* AsCl3P2Si3 (P31m, no. 157): DFT (r2SCAN) net magnetic moment μ 0.00 μB per atom